orthorhombic Ca6Mg3Ag2Au in Cmmm was studied in DFT-r2SCAN, where its polycrystalline longitudinal elastic wave velocity vl equals 3.834 km/s, its polycrystalline transverse sound velocity equals 2.070 km/s and its elastic-constant Debye temperature TD equals 227.4 K.